First-principles data

Formula; Space group; System; Functional; Remark; Result
In2GaP3; P3m1, #156; at the lattice parameters of In2GaAs3; PBEsol+D3; -; calculated E_g 0.0 eV
HfSi2O6; C222; on the lattice of TiSi2O6; DFT-PBEsol; -; "wavenumber of the lowest-lying optical phonon at the Brillouin zone centre (negative if imaginary) -141.8 cm-1; average high-frequency dielectric constant 2.545; directionally averaged long-wavelength refractive index 1.595"
Hf4Sn2SiGeO16; Pmmm; -0.5% uniaxial strain along [010]; DFT-PBE; -; "unit cell dimension a 6.277 angstrom; unit-cell parameter b 6.672 angstrom; cell length c 6.735 angstrom; crystal density 7.700 g/cm³; mean NN distance 1.959 angstrom; distance from silicon to the closest atom in its first coordination shell 1.852 angstrom"
ordered Zr0.125Ti0.875N; C2/m, #12; -; PET-OMat-S (machine-learned potential); without LO-TO splitting; top zone-centre optical mode 616 cm-1